First-principles data

[HISS+SOC] bismuth aluminum oxide (BiAlO3) in Pcca, (001) surface, 14.7 Å thick film: calculated minimum direct band gap = 3.277 eV
[HSE06@PBE] Ga2SeS in R3m, ultrathin sheet, 2-layer: calculated minimum direct band gap = 2.649 eV
[HISS] PbO2 (lead dioxide) in C2/m, (100) surface, 7.8 Å thick film: calculated minimum direct band gap = 2.010 eV
[HSE12] Ga3PAs2(110) surface in Cmc21, 11.6 Å thick film: calculated minimum direct band gap = 2.427 eV
[sX-LDA] BaTeO4 (barium tellurate) in P21/c, (001) surface, 13.5 Å thick film: calculated minimum direct band gap = 4.096 eV
[r2SCAN+SOC] Pb3S2Se in Immm (remark: doubtful: the gap is so narrow that the bands may be crossed or inverted): calculated minimum direct band gap = 0.144 eV
[DFT-r2SCAN] Cd2SnO4 (cadmium stannate) in C2/m, (110) surface, 12.5 Å thick film: calculated minimum direct band gap = 1.299 eV
[HISS] calcium scandium copper selenide (CaScCuSe3) in P21/m, (010) surface, 7.7 Å thick film: calculated minimum direct band gap = 2.817 eV